DFT results

monoclinic AuAl (P2_1/m), N at a vacancy of Au near Au on Al's site, replacing one 2e Al atom whose nearest neighbor is Au at 2.59 Å, cell with β = 92° by r2SCAN meta-GGA (remark: not checked against measurements; may depend on the cell's size; probably only metastable against splitting into two defects) -> formation energy relative to that of interstitial N next to a vacancy of Al, vacancy on the 2e Al site whose nearest neighbor is Au at 2.59 Å, in a hole beside the vacant site -0.30 eV